Simulation summary

Crystal	Space group	System	Method	Work function [eV]
(11-20) FePt2Au surface	No. 166	4.1 Å thick film	DFT-PBEsol	5.00